Computed values

Task: estimate the transition-state theory on optB88-vdW//r2SCAN+rVV10 (no better than guessing on published processes) result for the initial uptake of RuO4 after the inhibitor CF3COOH (100 Pa; a layer with a one-molecule gap in each cell wherever it stays) on clean Ru(0001) vs. amorphous SiO₂ with 4.1 OH/nm² (precursor at 10 Pa) (remark: r2SCAN+rVV10 missed its lab check on sticking probabilities; first steps on ideal surfaces, not a film's selectivity; one patch of a glass that a learned potential made; the limits are for a further step that takes 1 s or no time; the slab has a lower form; this approach missed its lab check on selectivity).
Answer: lower limit of log10 of the uptake rate on Ru(0001) over that on SiO2 (150 °C) -2.3 and upper limit of log10 of the uptake rate on Ru(0001) over that on SiO2 (150 °C) 9.8